gaseous Sb(OMe)3; PBE0-D3(BJ); shortest Sb-O distance (centre to ligand): 1.935 Å; longest Sb-O distance (centre to ligand): 1.960 Å; intrinsic atomic orbital charge on the central Sb: 1.46 e; Bader charge on the central Sb: 1.92 e
gaseous SbO(OH)⁻, doublet, anion of: hydroxooxoantimony; ωB97X-D3(BJ); shortest Sb-O distance (center to ligand): 1.853 Å; longest Sb-O distance (center to ligand): 2.038 Å; O-Sb-O angle: 98 degrees
gaseous Sb(OMe)2⁺, singlet, cation of: dimethoxoantimony; ωB97X-D3(BJ); shortest Sb-O distance (center to ligand): 1.858 Å; longest Sb-O distance (center to ligand): 1.877 Å; O-Sb-O angle: 97 degrees
gaseous [Sb(OiPr)3]2; PBE0-D3(BJ); shortest Sb-O distance (centre to ligand): 1.947 Å; longest Sb-O distance (centre to ligand): 2.590 Å; intrinsic atomic orbital charge on the central Sb: 1.43 e; Bader charge on the central Sb: 1.94 e; distance between the two central atoms: 3.781 Å